{"formula": "aqueous cleavage of the Si-O bond of Si(CH2NH2)(OH)2-OSiH3 (a cluster model of a low-k film or a silane's monolayer) by acid hydrolysis with H3O⁺", "case": "associative attack at 1 molar etchant, with 3 more water molecules included explicitly", "xc": "r²SCAN-D4/SMD//B3LYP-D4", "remark": "this method missed its lab check; the change with temperature is unreliable", "log10 of the Eyring rate constant per bond (s⁻¹) at 80 °C and 1 M etchant": 3.1, "log10 of the Eyring rate constant per bond (s⁻¹) at 160 °C and 1 M etchant": 4.7}
{"formula": "aqueous cleavage of the Ge-S bond of Ge(OH)3-SGeH3 (a cluster model of sulfur-passivated germanium) by HF with H3O⁺", "case": "3 extra explicit H2O, [preassociated etchant] = 1 M, associative mechanism", "xc": "PBE0-D3(BJ)/SMD//B3LYP-D4", "remark": "this method missed its lab check; the change with temperature is unreliable", "common logarithm of the transition-state theory (TST) rate per bond per second with 1 molar pre-associated etchant at 80 °C": 1.3}
{"formula": "HF2⁻-induced splitting of GeHF2-SiH3 (SiGe model cluster) at its Ge–Si bond under aqueous conditions", "case": "associative attack at 1 molar etchant, with 3 more water molecules included explicitly", "xc": "r²SCAN-D4/SMD//B3LYP-D4", "remark": "this method missed its lab check; the change with temperature is unreliable; B3LYP-D4 and ωB97M-V disagree, so the saddle may be misplaced; ωB97M-V's barriers for Ge and SiGe are far above those from measured etch rates", "log10 of the Eyring rate constant per bond (s⁻¹) at 80 °C and 1 M etchant": -7.9}
{"formula": "reaction of the MoO3 model cluster MoO2(OH)-OMoO2OH with HF2⁻ and NH4⁺ in water that breaks the Mo–O bond", "case": "reactants plus 3 explicit H2O, preformed etchant complex conc. 1 M, incoming group attaches to the metal first", "xc": "LC-ωPBE-D3(BJ)/SMD//B3LYP-D4", "remark": "this method missed its lab check; the change with temperature is unreliable; the metal has fewer neighbors than in many solids, so may react far more easily than its film; the metal may hold too few waters; ωB97M-V's barriers on metals are below measured ones; forms with a further bridge, which can be much lower, were left out", "common logarithm of the transition-state theory (TST) rate per bond per second with 1 molar pre-associated etchant at 80 °C": 8.6}